DFT results

At the PBEsol on r²SCAN+rVV10 geometries level, a free-standing (111) film of 2 cation layers cut from polar orthorhombic (Pca21) HfO2 (polar axis c, with 4 H2O taken up on each face per 45 Å² cell) (remark: the same calculation in r2SCAN+rVV10 missed its lab check; includes the effect of the field from its faces' net charge) shows an energy change from the bare film (per H2O taken up, negative if favorable) of -1.154 eV.